Compound	Case	Theory	Force pulling the NH fragment back toward the surface at 71.56 fs [eV/Å]	Force pulling the NH fragment back toward the surface at 98.56 fs [eV/Å]	Force pulling the NH fragment back toward the surface at 124.04 fs [eV/Å]
β-Si3N4(0001) with 6.0 NH2 and 6.0 NH per nm²	recoil ejection of NH from the surface, kick along the outward normal to the group NH as a whole, which has 2 N-Si bonds to the surface and whose N lies 2.35 Å below the highest atom, 1.50 nm² cell at 0 K, one trajectory after a recoil of 11.26 eV	r2SCAN molecular dynamics	0.36	-0.12	0.02